A C atom (bonded to 3 H and N; one of 2 alike) of intact adsorbed 1,3-dimethylimidazol-2-ylidene on CH₃-terminated amorphous SiO₂ (4.1 Si-CH₃ nm⁻²) (at a coverage of 0.69/nm²) was studied in PBEsol ΔSCF on r2SCAN+rVV10 geometries (remark: its lab check passed, but had no case like this; one small patch, and a learned potential made the glass), where its C 1s binding energy (referenced to the vacuum level of the adsorbate-free surface, calibrated to one measured line) equals 291.18 eV.